First-principles data

Task: estimate the r2SCAN+rVV10 result for CdPb4Se3Te2 (Cm).
Answer: cell volume per atom 29.6 Å³/atom